We ran r²SCAN on CaAl2Sb2O7 (space group R32, no. 155) and found that its splitting of the top two valence bands is 0.69 eV.
When Cd2PbSb2 (space group P-3m1, no. 164) is calculated with r2SCAN+rVV10, the NN Cd–Sb separation is 2.90 angstrom and the NN Pb–Sb separation is 3.26 angstrom.
We ran r2SCAN+U+rVV10 on Fe(BF4)2 (space group C2/m, no. 12) and found that its net spin moment is 0.00 μ_B/atom.
We ran r2SCAN+rVV10 on Rb3Ho3HfS8 (space group R-3m, no. 166) and found that its volume per atom is 27.4 A^3/atom.
We ran r2SCAN+rVV10 shifted to the HSE06 gap on C12H10Cl2HgN2O4 (space group P-1) and found that its direct absorption onset at α = 1 μm⁻¹ is 3.61 eV, its calculated excess of the optical onset over the energy gap is 0.25 eV, its direct absorption onset at α = 10 μm⁻¹ is 4.93 eV, its optical absorption coefficient for vertical transitions at a wavelength of 589 nm is 0.00 per μm and its η_max of an ideal 0.5 μm thick solar cell (direct transitions only) is 1.1 %.
When CH10Cl3MnNO2 (space group P21/c, no. 14) is calculated with r2SCAN+U+rVV10, the per-atom electron population of the occupied N(2p) states is 3.7, the occupied N 2p band centre relative to the VBM is -7.77 eV, the per-atom electron population of the occupied H(1s) states is 0.5, the occupied H 1s band centre relative to the VBM is -6.50 eV, the per-atom electron population of the occupied Mn(3d) states is 5.2 and the occupied Mn 3d band centre relative to the VBM is -2.20 eV.
We ran r²SCAN on KNa2NpF6 (space group R3, no. 146) and found that its spontaneous magnetization is 0.29 T.
We ran r2SCAN+rVV10 on PrTe2Se (space group Cmcm, no. 63) and found that its λ at the reflectance dip is 410 nm and its reflectance at the local minimum of the reflection spectrum is 23 %.
We ran r²SCAN on YNi2Si (space group Pnma) and found that its electric field gradient (EFG) Vzz at silicon nuclei is 1.56 ×10²¹ V/m² and its EFG asymmetry (Si) is 0.82.
When Y5ZnSe4 (space group I4/m, no. 87) is calculated with r²SCAN, the formation energy is -1.73 eV atom⁻¹.
When Ca2Rh3ZnGa4 (space group P-4m2, no. 115) is calculated with r²SCAN, the electric field gradient (EFG) Vzz at calcium nuclei is 1.81 ×10²¹ V/m², the EFG asymmetry (Ca) is 0.20, the unsigned quadrupole coupling constant (QCC) of Ca is 1.79 MHz, the max. NQR freq. (Ca) is 0.381 MHz, the electric field gradient (EFG) Vzz at zinc nuclei is 3.63 ×10²¹ V/m² and the EFG asymmetry (Zn) is 0.00.
When C7H12O4 (space group C2) is calculated with r2SCAN+rVV10, the mean Bader atomic volume of carbon is 7.3 Å3, the mean Bader atomic volume of hydrogen is 5.7 Å3 and the mean Bader atomic volume of oxygen is 15.4 Å3.